Simulation summary

compound; symmetry; system; theory; remark; result
polar o-phase of HfO2 (Pca2₁); -; (001) film with εxx = εyy = +1% in the film plane, monodomain, index 1 for the long axis, index 3 for the polarization direction relative to fluorite; r2SCAN+rVV10; -; "clamped-ion term e33^(0) 0.60 C/m²; piezoelectric tensor component e33, internal-displacement contribution -2.30 C/m²; clamped-ion elastic stiffness constant c33 446 GPa"
neutral N atom interacting with a neutral Os atom in vacuum; -; most stable electronic state found, E = 0 for the dissociated atoms; scalar-relativistic MP2; not checked against measurements; "potential energy of interaction with the atoms 0.6 Å apart 434.5 eV; potential energy of interaction with the atoms 0.7 Å apart 239.6 eV"
polar Pca2₁ Hf0.5Zr0.5O2 containing Sr on 3.12% of cation sites together with compensating O-site vacancies on 1.56% of O sites; -; no applied stress, one quasirandom Zr16Hf15SrO63 supercell, single-domain homogeneous reversal by way of the T phase (P4_2/nmc); DFT-r2SCAN; not checked against measurements; "ΔE between final and initial polarization states, E_final − E_initial, with dopants kept on their original sites 27.8 meV per formula unit; half of the polarisation reversal 2P_s along the c-axis 46.8 μC cm⁻²"
amorphous SiO2 surface with 4.1 OH groups per nm²; -; "band of the twist of CH2 bonded to C and Si (mixed with the rock of CH3 bonded to C; the higher in wavenumber of 2 such; one mode per cell) at the reacting site after the step O-H* + Si(nPr)Cl3 → O-Si(nPr)Cl2* + HCl, A_cell = 1.5 nm²"; DFT-PBEsol; "not checked against measurements; one small patch, and a learned potential made the glass; the product may have lower forms; rough, from few k-points"; integrated IR absorption intensity per cell, summed over both in-plane polarisations 2.7 km/mol
Mo–CH3C(O)CHC(CH2)O bond cleavage in adsorbed Mo(CH3C(O)CHC(CH2)O) on Mo(321), with both fragments staying adsorbed; -; -; harmonic transition-state theory on optB88-vdW//rev-vdW-DF2; the same calculation in rev-vdW-DF2 missed its lab check on barriers; "log10 k_fwd (s⁻¹) at 200 °C 4.4; log10 k_fwd (s⁻¹) at 300 °C 5.8; log10 k_fwd (s⁻¹) at 400 °C 6.8; log10(k_rev/s⁻¹) at 300 °C, per site at unit coverages 5.4"
non-crystalline InGaZnO4; -; "O atom (of a hydroxyl; neighbours Ga at 2.02 Å (which has 6 O), In at 2.23 Å (5 O), In at 2.48 Å (5 O); H at 0.981 Å; 0.98 Å from the defect) at interstitial H (charge +1; as a hydroxyl; nearest metals In at 2.3 Å, Ga at 2.4 Å, In at 2.5 Å, Ga at 2.6 Å and Ga at 2.9 Å)"; LAK on r2SCAN geometries; "such values missed their lab check; a learned potential made the glass"; "oxygen-17 quadrupolar coupling C_Q -5.23 MHz; ηQ 0.25"
silicon (Si); Fd-3m, No. 227; Pt_Si at the extrinsic Frank partial, Burgers vector 1/3⟨111⟩, line along ⟨110⟩, fault plane (111), core structure: 5/7 ring, with every atom fourfold, one defect per 15.4 Å of line; HSE06 on r2SCAN geometries; the same calculation in r2SCAN missed its lab check; "segregation energy to the dislocation for charge state 0, sign chosen so that positive means attraction 1.49 eV; segregation energy to the dislocation for charge state -1, sign chosen so that positive means attraction 1.75 eV"
wurtzite GaN doped with 12.5% B on the cation sites; -; cell and ions relaxed to zero stress, single Ga42B6N48 SQS cell; r2SCAN+rVV10; -; "cell volume per cation 21.03 Å3; lattice constant ratio (c/a) 1.632; mean wurtzite u value 0.3766"
an isolated pair of neutral V and Bi atoms; -; lowest electronic state found, classical scattering by the repulsive part of the potential, by centre-of-mass energy; scalar-relativistic ωB97M-V; not checked against measurements; "transport cross section at 100 eV 5.03 Å²; transport cross section at 300 eV 3.09 Å²; transport cross section at 1000 eV 1.66 Å²; transport cross section at 3000 eV 0.890 Å²"
tetragonal (P42/nmc) Hf0.5Zr0.5O2 with La on 3.12% of the cation sites, Al on 3.12% of the cation sites and compensating vacancies on 1.56% of the O sites; -; stress-free, one quasi-random Hf15Zr15LaAlO63 cell; DFT-PBEsol; "not checked against measurements; the tetragonal cell is distorted, and is tetragonal only on average"; theoretical bandgap (counting any defect levels) 3.92 eV
amorphous Ta2O5 with 4.7 OH per nm²; -; "bis(ethylcyclopentadienyl)ruthenium adsorbed on a full inhibitor layer of butylphosphonic acid (bound by BuPO3H2 + OH* → PC4H10O3* + H2O; 4.7 per nm²), less one molecule per cell,, 1.27 nm² cell"; rev-vdW-DF2//r2SCAN+rVV10; "not checked against measurements; one patch of a glass that a learned potential made; the reference layer relaxed to a lower form; the slab has a lower form"; energy of molecular adsorption, with negative values meaning bound -0.68 eV
CH3CH(CH3)CH3* → CH3C(CH3)CH3* + H* on N/Ti-terminated TiN(100); -; -; rev-vdW-DF2; not checked against measurements; reaction energy relative to isolated adsorbed species, without coadsorbate interactions 1.08 eV